Calculated properties

GGA-PBEsol gives In2AlNAs2 [I-4m2] a heat of formation of -0.08 eV atom⁻¹. mBEEF predicts that In3GaP4 [Amm2] (remark: doubtful: it includes the strain energy of another functional's geometry) has a heat of formation of -0.32 eV atom⁻¹. BEEF-vdW predicts that Mg3CoMn6O16 [P3m1] (remark: not the ground state) has a heat of formation of -1.95 eV atom⁻¹. SG4 predicts that KRb3Br4F4 [Amm2] (remark: doubtful: it includes the strain energy of another functional's geometry) has a heat of formation of -1.80 eV atom⁻¹. DFT-LDA predicts that ZrPt2S2Se4 [P3m1] (remark: doubtful: it includes the strain energy of another functional's geometry) has a heat of formation of -0.79 eV atom⁻¹. GGA-PBEsol gives AgAu2TeSe3I [Cm] a heat of formation of 0.00 eV atom⁻¹. PET-OMat-S (machine-learned potential) predicts that Hf3N [P6322] has a heat of formation of -0.98 eV atom⁻¹. HSE gives LaHfPd2 [P4/mmm] (remark: doubtful: it includes the strain energy of another functional's geometry) a heat of formation of -0.80 eV atom⁻¹. PET-OMAD-S (machine-learned potential) predicts that Hf2Mo3VC6 [P3m1] has a heat of formation of -0.39 eV atom⁻¹. r²SCAN gives HfZrNbN3 [P63mc] a heat of formation of -1.67 eV atom⁻¹. SevenNet-0 (machine-learned potential) predicts that ZnCdTi4O10 [Amm2] has a heat of formation of -2.58 eV atom⁻¹. In the lab, HfB2 (P6/mmm) shows a formation enthalpy of -335.98 kJ/mol (AlB2 type, 298 K). DFT-LDA predicts that AlB2-type hafnium diboride [P6/mmm] has a heat of formation of -1.10 eV atom⁻¹. vdW-DF-C09 gives CdHg3Zn2Se6 [P1] (remark: doubtful: it includes the strain energy of another functional's geometry) a heat of formation of -0.36 eV atom⁻¹. TM gives Pt4Pd6LiAu [I4/mmm] (remark: doubtful: it includes the strain energy of another functional's geometry) a heat of formation of -0.10 eV atom⁻¹. rVV10 gives Mo3S2Se3Te [Cm] a heat of formation of -0.63 eV atom⁻¹. r2SCAN+rVV10 predicts that V2Cr2Mo [Amm2] has a heat of formation of 0.03 eV atom⁻¹.